Computed values

B3LYP run on HgCl2 [P-3m1] finished: calculated minimum direct energy gap = 3.708 eV [lab value: HgCl2 (Pnma): band gap = 4.4 eV]
HSE run on tetragonal Ag1 As2 In3 Te2 [P-4m2, tetragonal], +1.5% shear strain between [001] and [100] (remark: doubtful: the gap is so narrow that the bands may be crossed or inverted) finished: calculated minimum direct energy gap = 0.096 eV
HSE run on Ge2ZrSnO6 [P4/mmm] finished: calculated minimum direct energy gap = 2.847 eV, median of the optical transition energies = 6.134 eV
HSE run on ScGe2InTe5 [P3m1] finished: calculated minimum direct energy gap = 1.050 eV
HSE06+D3(BJ) run on triclinic C22H12N2O2S [P-1, triclinic], at 2 GPa finished: calculated minimum direct energy gap = 1.289 eV
r²SCAN run on triclinic ordered Zr0.5Ti0.5Se3 [P-1, triclinic] finished: calculated minimum direct energy gap = 0.603 eV
DSH run on monoclinic C4H7BrINS2 [Cc, monoclinic] finished: calculated minimum direct energy gap = 4.612 eV
PBE0@PBE run on AgBi2S3Cl [P21/m] finished: calculated minimum direct energy gap = 2.630 eV